{"compound": "CuAl2-type Ta2Ni", "space_group": "I4/mcm", "system": "-3% biaxial strain in the (001) plane", "method": "HSE06", "density of states within about 0.2 eV of the Fermi level [states/eV per atom]": 0.761, "energy relative to the unstrained cell [meV/atom]": 45.22, "mean in-plane stress, positive in tension [GPa]": -16.11}
{"compound": "MgScPtRh", "space_group": "F-43m", "method": "PET-OMAD-S (machine-learned potential)", "bulk modulus [GPa]": 137}
{"compound": "K3RbGe2As4", "space_group": "Cm", "system": "+2% uniaxial strain along [100], other dimensions held", "method": "HSE06", "calculated smallest direct gap [eV]": 1.812}
{"compound": "Ca2InCuP2", "space_group": "P-6m2", "method": "LDA", "density of states within about 0.2 eV of the Fermi level [states/eV per atom]": 0.466}
{"compound": "Cu2CdGeTe4", "space_group": "I-42m", "system": "-0.8% uniaxial strain along [001]", "method": "HSE06", "calculated band gap [eV]": 0.74}
{"compound": "TiGe3O8", "space_group": "P2/m", "method": "r2SCAN", "lowest optical phonon at the zone centre (negative if imaginary) [cm⁻¹]": 111.0, "mean lattice thermal conductivity at 300 K [W/(m K)]": 23.91, "mean lattice thermal conductivity at 300 K with a single isotope of each element [W/(m K)]": 24.56}
{"compound": "LiYPdGe", "space_group": "F-43m", "method": "MVS", "hole mass (harmonic mean over directions) [m_e]": 0.171}
{"compound": "CuAl3P2Se2", "space_group": "P-4m2", "method": "PBEsol", "calculated smallest direct gap [eV]": 0.893}
{"compound": "CuAl2-type iron digermanide", "system": "at a pressure of 9 GPa", "experiment": "FeGe2 (I4/mcm) at ambient pressure: ordered moment 1 μB (for Fe, 4.2 K, approximate)", "method": "AM05", "density of states within about 0.2 eV of the Fermi level [states/eV per atom]": 0.492, "spin polarisation near the Fermi level [%]": -30.14, "largest spin moment on one atom [μB]": 1.143}
{"compound": "Sc2AlGa", "space_group": "P4/mmm", "method": "SG4", "density of states within about 0.2 eV of the Fermi level [states/eV per atom]": 0.420, "mean Fermi velocity [10⁵ m/s]": 3.964, "shear modulus (Hill average) [GPa]": 39.24, "Young's modulus (Hill average) [GPa]": 101.4, "elastic constant C11 [GPa]": 169.8, "elastic constant C12 [GPa]": 0.19}
{"compound": "YSi2", "space_group": "P6/mmm", "system": "+1.6% uniaxial strain along [0001]", "method": "HSE06", "lowest optical phonon at the zone centre (negative if imaginary) [cm⁻¹]": 95.75}
{"compound": "KNa2As", "space_group": "R3m", "method": "PET-MAD-S 1.6 (machine-learned potential)", "formation energy [eV/atom]": -0.48}